Calculated properties

SnSi4C [Cm, monoclinic] / B3LYP / computed band gap: 0.86 eV
Fe2NiTe3 [R-3c] / SevenNet-0 (machine-learned potential) / heat of formation: -0.09 eV/atom
InGa2Te2Se [Cm], +1.5% biaxial strain in the (001) plane / r2SCAN+rVV10 / E_strain: 2.268 meV per atom / average in-plane stress (tensile positive): 0.766 GPa
yttrium scandium nitride Y2Sc3N5 [R3m, rhombohedral] / DFT-r2SCAN / mass density: 3.987 g/cm^3 / average distance from each atom to its closest neighbor: 2.130 Å / unit-cell parameter a: 3.558 Å / lattice constant c: 43.62 Å / mean distance d_avg of the 4 nearest atoms from the Y site: 2.240 Å
ScCo3B2 [P6/mmm], +1% uniaxial strain along [11-20] / DFT-r2SCAN / lattice constant c: 2.898 Å / mass density: 6.691 g/cm^3 / average distance from each atom to its closest neighbor: 2.157 Å / shortest Co–X distance (X in the first shell): 2.024 Å / longest Co bond length in the first coordination shell: 2.027 Å / average lateral strain: -0.280 %; vs experiment: unstrained ScCo3B2 (P6/mmm): c = 2.997 Å (298 K)
PdPtAuCu2 [Cm] / DFT-HSE06 / density of electronic states g(E) within roughly 0.2 eV on either side of the Fermi level: 0.259 states/eV per atom
rubidium scandium manganese chloride RbScMnCl6 [P312, trigonal] / DFT-r2SCAN / heat of formation: -2.17 eV/atom
Ba2RuH6 [Fm-3m] / PET-OMAD-S (machine-learned potential) / heat of formation: -0.58 eV/atom